DFT results

RuSb (space group Pnma), r2SCAN structure, axes b < a < c; HSE06 + Boltzmann transport with a constant mean free path (remark: the same calculation in r2SCAN missed its lab check; a component's sign depends on the scattering that is assumed); normal Hall coefficient at 295 K (low field along a, negative for n-type conduction): 2.09 ×10⁻¹⁰ m³/C; ordinary R_H at 295 K (H ∥ b, low-field limit, negative if electron-like): 1.69 ×10⁻¹⁰ m³/C; low-field ordinary Hall coeff. (295 K, B ∥ c, n-type negative): 1.98 ×10⁻¹⁰ m³/C; ordinary Hall effect (OHE) coefficient averaged over orientations at 295 K (weak field, negative for electrons): 1.92 ×10⁻¹⁰ m³/C
Bi9I2 (space group P21/m), r2SCAN structure, axes b < a < c; LAK + Boltzmann transport with a constant mean free path (remark: the same calculation in r2SCAN missed its lab check; without dispersion, so weakly bound layers or chains may lie too far apart; the mean Hall coefficient's sign depends on the scattering that is assumed; so anisotropic that a polycrystal's value can lie far from the mean); ordinary Hall effect (OHE) coefficient averaged over orientations at 295 K (weak field, negative for electrons): 9.07 ×10⁻¹⁰ m³/C
ScNi (space group Pm-3m); RPBE + Boltzmann transport with electron-phonon scattering (remark: the same calculation in r2SCAN missed its lab check on Hall coefficients for a constant mean free path); 295 K ordinary Hall coeff. (low field, − for electrons, + for holes): -0.307 ×10⁻¹⁰ m³/C; phonon-limited Hall mobility μ_H at 295 K: 3.6 cm²/(V s)
strontium palladium phosphide (Sr2Pd3P3) (space group Immm, no. 71), structure optimized with r2SCAN, axes chosen so that c > b > a; LAK + Boltzmann transport with a constant relaxation time (remark: the same calculation in r2SCAN missed its lab check on Hall coefficients for a constant mean free path; a component's sign depends on the scattering that is assumed; so anisotropic that a polycrystal's value can lie far from the mean); normal Hall coefficient at 295 K (low field along a, negative for n-type conduction): -3.03 ×10⁻¹⁰ m³/C; ordinary R_H at 295 K (H ∥ b, low-field limit, negative if electron-like): 6.44 ×10⁻¹⁰ m³/C; low-field ordinary Hall coeff. (295 K, B ∥ c, n-type negative): 0.593 ×10⁻¹⁰ m³/C; ordinary Hall effect (OHE) coefficient averaged over orientations at 295 K (weak field, negative for electrons): 1.34 ×10⁻¹⁰ m³/C
L12 Al3Lu, r2SCAN-relaxed structure; LAK + Boltzmann transport with a constant relaxation time (remark: the same calculation in r2SCAN missed its lab check on Hall coefficients for a constant mean free path); 295 K ordinary Hall coeff. (low field, − for electrons, + for holes): -2.57 ×10⁻¹⁰ m³/C
SrNiSn3 (space group I4mm), r2SCAN structure; LAK + Boltzmann transport with a constant mean free path (remark: the same calculation in r2SCAN missed its lab check; a component's sign depends on the scattering that is assumed); normal Hall coefficient at 295 K (low field along a, negative for n-type conduction): 1.78 ×10⁻¹⁰ m³/C; low-field ordinary Hall coeff. (295 K, B ∥ c, n-type negative): 0.232 ×10⁻¹⁰ m³/C; ordinary Hall effect (OHE) coefficient averaged over orientations at 295 K (weak field, negative for electrons): 1.26 ×10⁻¹⁰ m³/C
zirconium aluminum carbide (Zr3Al4C6) (space group R-3m, no. 166), r2SCAN-relaxed structure; r2SCAN + Boltzmann transport with a constant mean free path (remark: this method missed its lab check; a component's sign depends on the scattering that is assumed; may not be converged; so anisotropic that a polycrystal's value can lie far from the mean); normal Hall coefficient at 295 K (low field along a, negative for n-type conduction): 14.1 ×10⁻¹⁰ m³/C; low-field ordinary Hall coeff. (295 K, B ∥ c, n-type negative): 1.84 ×10⁻¹⁰ m³/C; ordinary Hall effect (OHE) coefficient averaged over orientations at 295 K (weak field, negative for electrons): 10.0 ×10⁻¹⁰ m³/C
lanthanum rhodium silicide (La2RhSi3) (space group P6/mmm, no. 191), r2SCAN-relaxed structure; r2SCAN+SOC + Boltzmann transport with a constant relaxation time (remark: the same calculation in r2SCAN missed its lab check on Hall coefficients for a constant mean free path); normal Hall coefficient at 295 K (low field along a, negative for n-type conduction): -1.48 ×10⁻¹⁰ m³/C; low-field ordinary Hall coeff. (295 K, B ∥ c, n-type negative): 33.5 ×10⁻¹⁰ m³/C; ordinary Hall effect (OHE) coefficient averaged over orientations at 295 K (weak field, negative for electrons): 10.2 ×10⁻¹⁰ m³/C